Computed values

| Crystal | Symmetry | System | Theory | Remark | Result | experiment |
|---|---|---|---|---|---|---|
| beta-lead monoxide | Pbcm, orthorhombic | nanosheet, number of layers: 2 | rev-vdW-DF2 | - | ionization energy 4.90 eV | - |
| YAlO3 | R32 | - | DFT-PBEsol | - | formation energy -3.18 eV/atom | YAlO3 (perovskite, Pnma): formation enthalpy -1813.4 kJ/mol (298 K) |
| Bi₄Te₃Se₃ | - | neutral point defect Te_{Se} (3-fold site) in a sheet, 20 atoms/cell | DFT-PBE | doubtful | electron affinity 4.72 eV | - |
| (100) AlAg₃ surface | Pmmn, orthorhombic | d_slab = 9.2 Å | DFT (LDA) | doubtful | density of states within about 0.2 eV of the Fermi level 0.328 states/eV per atom | - |